CuAu-ordered AlGaN2 (P-4m2), Ge substituting for N, 1 in 16 by PBE -> total magnetization of the cell 1 μB, maximum site-projected spin moment 0.284 μB